Within band alignment in G0W0 (on r2SCAN's bands), CdSiP₂(1 1 0) surface (#122) is found to have an ionisation energy by G0W0 of 6.20 eV and an electron affinity by G0W0 at the most stable face of 4.11 eV.
YSc₃O₆(3 0 1̄) surface (#11) was studied in band alignment in G0W0 (on r2SCAN's bands), where its ionisation energy by G0W0 equals 7.80 eV and its electron affinity by G0W0 at the most stable face equals 2.91 eV.
Ag₂HgSnTe₂S₂(1 0 0) surface (#5) was studied in band alignment in G0W0 (on r2SCAN's bands), where its ionisation energy by G0W0 equals 5.54 eV and its electron affinity by G0W0 at the most stable face equals 5.04 eV.
As₂TeSe₂(1 0 0) surface (#12) was studied in band alignment in G0W0 (on r2SCAN's bands), where its ionisation energy by G0W0 equals 5.42 eV and its electron affinity by G0W0 at the most stable face equals 4.66 eV.
Zn₂Si₂As₃P(1 1 1̄) surface (#5) was studied in band alignment in G0W0 (on r2SCAN's bands) (remark: about 0.3 eV less on a face of like energy), where its ionisation energy by G0W0 equals 5.93 eV and its electron affinity by G0W0 at the most stable face equals 4.01 eV.
The (110) surface of BeAl2SiN4 (I-42m) was studied in band alignment in G0W0 (on r2SCAN's bands) (remark: from the mean of two faces 1.2 eV apart), where its ionisation energy by G0W0 equals 7.99 eV and its electron affinity by G0W0 at the most stable face equals 2.48 eV.
CsSbCl₄(0 1 0) surface (#13) was studied in band alignment in G0W0 (on r2SCAN's bands), where its ionisation energy by G0W0 equals 8.03 eV and its electron affinity by G0W0 at the most stable face equals 2.53 eV.
Within band alignment in G0W0 (on r2SCAN's bands), Ge₃TeS₂(112̄0) surface (#156) (remark: a learned potential puts a cut that couldn't be used 0.12 J/m² lower) is found to have an ionisation energy by G0W0 of 5.15 eV, an electron affinity by G0W0 of 4.43 eV, a margin for making hydrogen at pH 7 by G0W0 of -0.40 eV, a margin for making oxygen at pH 7 by G0W0 of -0.11 eV and a limiting margin for splitting neutral water by G0W0 at the most stable face of -0.40 eV.
Ga₂(SO₄)(TeO₃)(OH)₂(0 0 1) surface (#11) was studied in band alignment in G0W0 (on r2SCAN's bands), where its ionisation energy by G0W0 equals 10.86 eV and its electron affinity by G0W0 at the most stable face equals 3.68 eV.
The (11-20) surface of Al2CO (P63mc) was studied in band alignment in G0W0 (on r2SCAN's bands), where its ionisation energy by G0W0 equals 5.72 eV and its electron affinity by G0W0 equals 2.63 eV.
Cd₄Te₃Se(1 1 0) surface (#121) was studied in band alignment in G0W0 (on r2SCAN's bands), where its ionisation energy by G0W0 equals 6.41 eV and its electron affinity by G0W0 at the most stable face equals 4.74 eV.
Within band alignment in G0W0 (on r2SCAN's bands), Pb₃Ti₂O₇(0 0 1) surface (#139) (remark: the crystal distorts in a learned potential) is found to have an ionisation energy by G0W0 of 5.40 eV, an electron affinity by G0W0 of 2.57 eV, a barrier for holes from silicon by G0W0 at the most stable face of -0.53 eV, a limiting barrier from silicon by G0W0 of -0.53 eV and a barrier for electrons from silicon by G0W0 at the most stable face of 2.05 eV.
Within band alignment in G0W0 (on r2SCAN's bands), Ag₂CdSiS₄(0 1 0) surface (#7) (atoms: as cut) is found to have an ionisation energy by G0W0 of 6.21 eV and an electron affinity by G0W0 of 3.48 eV.
Within band alignment in G0W0 (on r2SCAN's bands), the (001) surface of BiGaO3 (Pcca) is found to have an ionisation energy by G0W0 of 7.57 eV and an electron affinity by G0W0 of 4.10 eV.
Within band alignment in G0W0 (on r2SCAN's bands), GeTe₂(1 1 0) surface (#43) (against: water) (remark: from the mean of two unlike faces) is found to have an ionisation energy by G0W0 of 6.04 eV, an electron affinity by G0W0 of 4.57 eV, a margin for making hydrogen at pH 7 by G0W0 of -0.54 eV, a margin for making oxygen at pH 7 by G0W0 of 0.79 eV and a limiting margin for splitting neutral water by G0W0 of -0.54 eV.
Within band alignment in G0W0 (on r2SCAN's bands), NdNb₂O₆F(1 1 0) surface (#74) (remark: the crystal distorts in a learned potential; 4f levels left out) is found to have an ionisation energy by G0W0 of 7.83 eV, an electron affinity by G0W0 of 3.69 eV, a margin for making hydrogen at pH 7 by G0W0 of 0.34 eV, a margin for making oxygen at pH 7 by G0W0 of 2.58 eV and a limiting margin for splitting neutral water by G0W0 at the most stable face of 0.34 eV.
Within band alignment in G0W0 (on r2SCAN's bands), LiBeBO₃(0 0 1) surface (#2) is found to have an ionisation energy by G0W0 of 8.96 eV and an electron affinity by G0W0 at the most stable face of -0.95 eV.
Mg₃WN₄(0 1 0) surface (#31) was studied in G0W0 from r2SCAN, with the vacuum from r2SCAN, where its ionisation energy by G0W0 equals 6.13 eV and its electron affinity by G0W0 equals 0.89 eV.
Within band alignment in G0W0 (on r2SCAN's bands), the (010) surface of LiGaO2 (Pna21) (atoms: as cut) is found to have an ionisation energy by G0W0 of 8.26 eV and an electron affinity by G0W0 of 2.04 eV.
Within band alignment in G0W0 (on r2SCAN's bands), monoclinic Sr₂SiO₄(0 0 1) surface (atoms: as cut) is found to have an ionisation energy by G0W0 of 5.78 eV and an electron affinity by G0W0 of -1.80 eV.
The (120) surface of Cd5OS4 (I-4) was studied in band alignment in G0W0 (on r2SCAN's bands), where its ionisation energy by G0W0 equals 7.07 eV and its electron affinity by G0W0 equals 5.20 eV.
Within band alignment in G0W0 (on r2SCAN's bands), Pb₃TeSe₂(112̄0) surface (#164) (against: GaAs) is found to have an ionisation energy by G0W0 of 5.35 eV, an electron affinity by G0W0 of 4.39 eV, a barrier for electrons from GaAs by G0W0 of -0.22 eV, a barrier for holes from GaAs by G0W0 of -0.39 eV and a limiting barrier from GaAs by G0W0 of -0.39 eV.
Within band alignment in G0W0 (on r2SCAN's bands), the (001) surface of SmMoO4Br (C2/m) (remark: 4f levels left out) is found to have an ionisation energy by G0W0 of 8.75 eV.
Within band alignment in G0W0 (on r2SCAN's bands), the (110) surface of AgZn2GaS4 (I-42m) is found to have an ionisation energy by G0W0 of 7.15 eV and an electron affinity by G0W0 at the most stable face of 4.18 eV.